Simulation summary

At the r2SCAN level, Sc4CPS2 in P2/m shows an orbital-resolved DOS at E$_{F}$ for Sc 3d (eV⁻¹ per Sc atom) of 0.38, an orbital-resolved DOS at E$_{F}$ for C 2p (eV⁻¹ per C atom) of 0.054, an orbital-resolved DOS at E$_{F}$ for P 3p (eV⁻¹ per P atom) of 0.056 and an orbital-resolved DOS at E$_{F}$ for S 3p (eV⁻¹ per S atom) of 0.047.

According to r²SCAN+rVV10, C8H10MnN4O6 in P21/c has a 3d orbital population per Mn atom (occupied states) of 5.2, an occupied Mn 3d band center relative to the valence band maximum of -1.78 eV, a 2p orbital population per C atom (occupied states) of 2.4, an occupied C 2p band center relative to the valence band maximum of -6.09 eV, a 2p orbital population per O atom (occupied states) of 4.8 and an occupied O 2p band center relative to the valence band maximum of -5.01 eV.

According to r2SCAN, the Mn-Fe-Ga compound MnFe$_{4}$Ga in P$\bar{1}$, #2 has a 4p orbital population per Ga atom (occupied states) of 2.9 and an E$_{F}$-referenced center of mass of the occupied Ga 4p partial DOS of -3.73 eV.

At the r2SCAN level, SrAu$_{3}$Ge$_{3}$ (strontium gold germanide) in P2$_{1}$/m, #11 shows a resistivity–mean free path product along the worst axis of 47.2 ×10⁻¹⁶ Ω m².

At the r²SCAN with spin–orbit coupling level, C11H10N2O in Cc shows a valence-band spin-splitting energy of 0.00 meV and a conduction-band spin splitting of 0.00 meV.

At the r2SCAN level, Y$_{2}$Rh$_{3}$ZnSi$_{4}$ (yttrium rhodium zinc silicide) in P$\bar{4}$m2, #115 shows an absorptive part of the interband relative permittivity at 0.5 eV of 81, an absorptive part of the interband relative permittivity at 0.75 eV of 50, an absorptive part of the interband relative permittivity at 1 eV of 33, an absorptive part of the interband relative permittivity at 1.25 eV of 22, an absorptive part of the interband relative permittivity at 1.5 eV of 16 and an absorptive part of the interband relative permittivity at 2 eV of 11.

At the r2SCAN level, SrLaAuSi3 in Fmmm shows a d$_{NN}$(Si–Si) of 2.34 Å, a nearest-neighbour bond length d(Au–Si) of 2.46 Å, a nearest-neighbour bond length d(La–Si) of 3.22 Å and a nearest-neighbour bond length d(Sr–Au) of 3.31 Å.

At the r2SCAN level, Mn$_{3}$N (manganese nitride) in P6$_{3}$22, #182 shows a C$_{11}$ of 191 GPa, a C$_{12}$ of 42.2 GPa, a C$_{13}$ of 41.5 GPa, a C$_{33}$ of 194 GPa and a C$_{44}$ of 81.2 GPa.

At the r²SCAN+rVV10 level, Cu2InTe3 in Imm2 shows an unscreened free-carrier plasma energy ħω_p of 3.31 eV, a smallest principal Drude plasma energy ħω_p of 2.98 eV, a lowest plasmon energy of 1.41 eV, an energy width of the transparent range above the plasmon of 0.00 eV, a fraction of incident sunlight absorbed by an opaque specimen of 65 % and a daylight transmittance of a 10 nm film of 55 %.

At the r2SCAN level, Y$_{2}$Ir$_{3}$PtSi$_{4}$ (yttrium iridium platinum silicide) in P$\bar{4}$m2, #115 shows an absorptive part of the interband relative permittivity at 3 eV of 8.8 and an absorptive part of the interband relative permittivity at 5 eV of 9.2.

According to r2SCAN, MnPd2 in C2/m has a C$_{44}$ of 77.5 GPa, a C$_{55}$ of 49.4 GPa, a C$_{66}$ of 88.6 GPa, a C$_{15}$ of 24.3 GPa, a C$_{25}$ of -10.6 GPa and a C$_{35}$ of -25.9 GPa.

At the r2SCAN level, the Mg-Ag-In compound Mg$_{2}$AgIn$_{3}$ in Pmm2, #25 shows a reflectance (λ = 450 nm) of 82 %, a reflectance (λ = 550 nm) of 83 %, a reflectance (λ = 633 nm) of 81 % and a reflectance (λ = 650 nm) of 81 %.

According to r2SCAN, Cs2Tl4O7 in P-31m has a hull distance of 14 meV atom⁻¹, an E$_{coh}$ of 3.24 eV/atom, a ρ of 8.50 g/cc and a formation energy per atom including spin-orbit coupling of -0.943 eV/atom.

At the HSE06 level, Na$_{3}$AgH$_{4}$ (sodium silver hydride) in Pmn2$_{1}$, #31 shows a computed electronic band gap of 3.55 eV.

According to r2SCAN, K$_{3}$Cu$_{8}$S$_{6}$ (potassium copper sulfide) in C2/m, #12 (remark: metallic, and in good metals electrons carry most of the heat) has a bulk modulus divided by modulus of rigidity of 2.45, a longitudinal wave speed c$_{L}$ of 3.95 km/s, a S-wave velocity V$_{S}$ of 2.03 km/s, a Debye velocity of 2.28 km/s, a θ$_{Debye}$ of 257 K and a minimal lattice thermal conductivity (k$_{min}$) of 0.64 W/m·K.

At the r²SCAN+U level, RbCrF$_{4}$ (rubidium chromium fluoride) in C2/c, #15 shows a nearest-neighbour bond length d(Cr–F) of 1.88 Å and a nearest-neighbour bond length d(Rb–F) of 2.83 Å.